{"compound": "triclinic Zn2CdHg2Se2Te3", "space_group": "P1", "system": "P1 atomic arrangement with 54% mixed pairs", "method": "r2SCAN meta-GGA", "remark": "doubtful: it includes the strain energy of another functional's geometry", "relative energy taking the Cm atomic ordering with 54% unlike-species pairs as zero [meV/atom]": 0.625}
{"compound": "In8P3Sb5", "space_group": "Cm", "system": "Cm order with 29% unlike pairs", "method": "vdW-DF-C09", "remark": "doubtful: it includes the strain energy of another functional's geometry", "relative energy taking the Cm atomic ordering with 54% unlike-species pairs as zero [meV/atom]": 7.896}